Calculated properties

r²SCAN with HSE06 band edges run on MgO [Fm-3m], interstitial Cl, with the pure elements as reservoirs (remark: a lower state may be missing; the guest may have taken a host atom's site; not checked against measurements) finished: E_form (EF at midgap) = 6.85 eV, q minimizing the formation energy E_f(q) at EF = Eg/2 above the VBM = 1 e
DD-RSH-CAM run on wurtzite GaN [P63mc], point defect Ba(Ga) (remark: this method missed its lab check on levels) finished: zero-phonon line (ZPL) for electron capture at q = 0 = 2.16 eV, lattice relaxation energy for electron capture by the 0 charge state = 0.75 eV, ⟨ħω⟩ (e⁻ capture, initial q = 0) = 52 meV, Huang–Rhys factor (lower bound) for electron capture in the 0 charge state = 14.6, classical energy barrier to non-radiative electron capture by the defect in charge state 0 = 0.65 eV, PL band maximum ħω_max for radiative capture of a CBM electron in charge state 0 = 1.40 eV